{"compound": "an N dangling bond (backed by two Si) near the interface of Si2N2O on Si(001)", "system": "0.4 Å into the amorphous Si2N2O from interface 1", "method": "HSE", "remark": "one site in one model; shallow levels aren't counted; the defect moves or rebonds away from this site", "thermodynamically stable charge state with the Fermi level at the Si valence band maximum [e]": 1, "stable defect charge at the n-type limit of the Si gap (EF = E_CBM) [e]": 0.00}
{"compound": "H_i close to the Si(001)–Si3N4 boundary", "system": "on the a-Si3N4 side, 4.3 Å from interface 2, bonds: 1 N at charge +1, 1 Si at charge -1", "method": "HSE", "remark": "one site in one model; shallow levels aren't counted", "thermodynamically stable charge state with the Fermi level at the Si valence band maximum [e]": 1, "stable defect charge at the n-type limit of the Si gap (EF = E_CBM) [e]": -1}
{"compound": "Si dangling bond (backed by two Si and one O) near the interface of SiO2 on Si(001) under 1.5% biaxial tension", "system": "0.8 Å on the silicon side of interface no. 2", "method": "TASK", "remark": "one site in one model; shallow levels aren't counted", "thermodynamically stable charge state with the Fermi level at the Si valence band maximum [e]": 1, "stable defect charge at the n-type limit of the Si gap (EF = E_CBM) [e]": 0.00}
{"compound": "H_i close to the Si(001)–Si4O5N2 boundary", "system": "on the a-Si4O5N2 side, 4.3 Å from interface 1, bonds: 1 N at charge +1, 1 Si at charge -1", "method": "r²SCAN", "remark": "one site in one model; shallow levels aren't counted", "thermodynamically stable charge state with the Fermi level at the Si valence band maximum [e]": 1, "stable defect charge at the n-type limit of the Si gap (EF = E_CBM) [e]": -1}
{"compound": "interstitial H near the interface of HfO2/SiO2 on Si(110)", "system": "2.7 Å into the amorphous SiO2 from interface 3, the second interface of SiO2 with HfO2, bonded to 1 O at charge +1, bonded to 1 Hf at charge -1", "method": "HISS", "remark": "one site in one model; shallow levels aren't counted; its depth differs with its charge", "thermodynamically stable charge state with the Fermi level at the Si valence band maximum [e]": 1, "stable defect charge at the n-type limit of the Si gap (EF = E_CBM) [e]": -1}
{"compound": "oxygen vacancy with added hydrogen near the interface between HfO2 and (001) silicon", "system": "0.3 Å into the amorphous HfO2 from interface 1, the upper (001) face of Si against HfO2", "method": "HISS", "remark": "one site in one model; shallow levels aren't counted; the passivant doesn't stay bonded at the defect; includes a wider rearrangement of the stack; its depth differs with its charge", "thermodynamically stable charge state with the Fermi level at the Si valence band maximum [e]": 3, "stable defect charge at the n-type limit of the Si gap (EF = E_CBM) [e]": -1}
{"compound": "interstitial H near the interface of Hf0.5Zr0.5O2/SiO2 on Si(001)", "system": "Δz = 1.0 Å into Si from interface 1 (top (001) face, Si against SiO2), 2 Si bonded in the +1 state, 1 Si in the -1 state", "method": "HISS", "remark": "one site in one model; shallow levels aren't counted; its depth differs with its charge", "thermodynamically stable charge state with the Fermi level at the Si valence band maximum [e]": 1, "stable defect charge at the n-type limit of the Si gap (EF = E_CBM) [e]": -1}
{"compound": "N on Si's site near the interface of Al2O3 on Si(001)", "system": "3.5 Å into the Si from interface 1, the upper (001) face of Si against Al2O3", "method": "r²SCAN", "remark": "one site in one model; shallow levels aren't counted; includes a wider rearrangement of the stack", "thermodynamically stable charge state with the Fermi level at the Si valence band maximum [e]": 1, "stable defect charge at the n-type limit of the Si gap (EF = E_CBM) [e]": -1}